DFT results

formula, symmetry, method, remark, mixing enthalpy with respect to I4̄2d AgAlSe₂ and I4̄2d NaAlSe₂ [meV per atom]
tetragonal NaAgAl₂Se₄, "I4̄, No. 82", PBEsol, doubtful: the cell and its end members may not have kept one structure, 17.15